DFT results

Crystal  Space group  Functional  r2SCAN+U BTE phonon MFP at 50% thermal conductivity accumulation at 300 K [nm]  Γ_4ph/Γ_total of heat-carrying phonons at 300 K (r2SCAN+U, BTE) [%]
GeVO4  I41md  r2SCAN+U  48.5  4.0